Simulation summary

[PBEsol] Pb₃Sn₃S₂Se₄ (P-3m1): atomic volume = 26.4 Å3/atom
[PBEsol] TiCoS2 (P-31m) (remark: doubtful): atomic volume = 13.7 Å3/atom
[HSE06] Ca₂NiSbO₆ (Fm-3m): E_form = -1.84 eV per atom
[HSE06] Rb₃LuCl₆ (R-3): E_form = -2.26 eV per atom
[PET-OMat-S (machine-learned potential)] Pt₅SnSb (P4/mmm): softest optical mode frequency at q = 0 (negative if unstable) = 60.45 1/cm
[PBEsol+DMFT] NiCuTe (F-43m), -3% biaxial strain in the (001) plane: largest screened d-shell local moment in the paramagnetic phase = 0.069 μ_B, max. d-shell μ_inst = 0.926 μ_B, quasiparticle mass enhancement = 1.201
[r2SCAN] EuIr₂Ge₂ (Fmmm): atomic volume = 18.3 Å3/atom
[HISS] ScRhPt₂ (P4/mmm), +1% uniaxial strain parallel to [100]: calculated Eg = 0.00 eV